First-principles data

We ran r²SCAN+rVV10 on Hf0.5Zr0.5O2:Ge,Ce (6.25 and 6.25 cat%, respectively) in the monoclinic P21/c phase (fully relaxed Hf14Zr14Ge2Ce2O64 supercell, one special quasi-random structure) and found that its mean Bader charge of Ge is 2.50 e, its mean Bader charge of Hf is 2.72 e, its mean Bader charge of Zr is 2.68 e, its mean Bader charge of Ce is 2.41 e and its mean Bader charge of O is -1.34 e.